With r2SCAN+SOC, we obtain for La4GeAsTe2 [P2/m] a calculated band gap of 0.00 eV.
Calculations on C5H3I2N [Fmm2] (ε = +1.5% along [100], all other strain components zero) with DD-RSH-CAM yield a calculated Eg (direct) of 5.958 eV.
Calculations on MgCdSi2As4 [I-4] with PBEsol+D3(BJ) yield a calculated band gap of 1.11 eV.
With PBEsol+DMFT, we obtain for LiAgCrO4 [I-4] (with the lattice vectors of LiAgMoO4) a maximum PM-phase persistent d-shell moment of 0.000 Bohr magnetons and a largest instantaneous d-shell magnetic moment of 1.702 Bohr magnetons.
Calculations on Ta4Co5 [I4/mmm] with WC yield a density of states within about 0.2 eV of the Fermi energy of 1.023 states/eV per atom.
Calculations on WSSe [P-6m2] (P-6m2 chemical order, 0% hetero-pairs) with r2SCAN+D3(BJ) yield an energy relative to the P3m1 ordering of 2.166 meV per atom.
Calculations on a 2D form of CrSbS4 with rev-vdW-DF2 (remark: not the ground state) yield a work function φ of 6.23 eV.
With PBEsol+DMFT, we obtain for Hf2VSi2 [P4/mbm] a maximum PM-phase persistent d-shell moment of 0.400 Bohr magnetons, a largest instantaneous d-shell magnetic moment of 1.924 Bohr magnetons and a m*/m_band of 1.265.
Calculations on ZrRuMnAl [F-43m] with r2SCAN+SOC yield a total magnetic moment per atom of 0.91 Bohr magnetons per atom.
Calculations on ZrCo6Ge4Si2 [P-6m2] with DFT-r2SCAN yield a cell volume per atom of 12.5 Å³/atom.
With optB88-vdW, we obtain for WZr2Se3Te3 [Cm] (under 4 GPa pressure) a density of states within about 0.2 eV of the Fermi energy of 0.498 states/eV per atom.
With DFT-PBEsol, we obtain for CaInVF6 [P312] (+2% uniaxial strain along [0001]) a total magnetic moment per atom of 0.22 Bohr magnetons per atom.